Simulation summary

We ran PBE on hexagonal Al₃C₄Ti₂ [No. 194] (+1% equibiaxial strain in (11-20)) and found that its lattice constant a is 3.275 Å, its lattice constant c is 21.55 Å, its density is 3.758 g/cm³, its mean distance to the nearest neighbour is 2.051 Å, its shortest distance from Al to its first shell of neighbours is 1.883 Å and its longest distance from Al to its first shell of neighbours is 2.070 Å.